First-principles data

Compound & Space group & Theory & Result \\
\hline
BaSc$_{2}$OF$_{6}$ & Cmmm, orthorhombic & r²SCAN & magnetization M 0.0 μ_B/atom \\
NaBaNbTcO$_{6}$ & F$\bar{4}$3m, cubic & r²SCAN & magnetization M 0.0 μ_B/atom \\
KRa$_{2}$CuO$_{4}$ & I4/mmm, tetragonal & r²SCAN & average volume per atom 18 Å3/atom \\
HfNbNi$_{4}$Si$_{4}$ & P4/mmm, tetragonal & r²SCAN & ρ 7.87 g/cc; E$_{compound}$ − E$_{competing}$ phases 33 meV atom⁻¹; cohesive energy 5.68 eV per atom; DOS at the Fermi level 0.60 per eV per atom \\
Cs$_{2}$(OH)I & P2$_{1}$/m, monoclinic & r2SCAN+rVV10 & ΔH$_{f}$ -1.6 eV per atom \\
Y7Fe14Co8 & Fm-3m & r²SCAN & average volume per atom 16 Å3/atom \\
cubic rubidium borohydride & F$\bar{4}$3m, cubic & PBE & calculated E$_{g}$^dir 6.14 eV \\
Cu2HgC4N4 & Pmmm & r2SCAN+rVV10 & magnetization M 0.0 μ_B/atom \\
C$_{2}$N$_{2}$SeS$_{2}$ & Pnma, orthorhombic & r2SCAN+D4 & ΔH$_{f}$ 0.4 eV per atom \\
CaBe$_{2}$O$_{3}$ & Cmc2$_{1}$, orthorhombic & HSE06 & calculated E$_{g}$^dir 6.61 eV \\
RbLa3O4Br2 & P4/mmm & r²SCAN & magnetization M 0.0 μ_B/atom \\
MgIr$_{2}$Sn$_{2}$ & P$\bar{3}$m1, trigonal & r²SCAN & K$_{0}$ 140 GPa \\
V$_{5}$Sb$_{4}$ & I4/m, tetragonal & r²SCAN & ΔH$_{f}$ -0.2 eV per atom \\
NaCaSbO$_{3}$ & P6$_{3}$, hexagonal & PBE & ΔH$_{f}$ -1.9 eV per atom \\
LiRaSF & P4/nmm, tetragonal & HSE06 & calculated E$_{g}$^dir 4.73 eV; ρ 5.58 g/cc; E$_{compound}$ − E$_{competing}$ phases 42 meV atom⁻¹ \\
VMo$_{3}$O$_{6}$ & R32, rhombohedral & r2SCAN+U & calculated electronic band gap 1.0 eV \\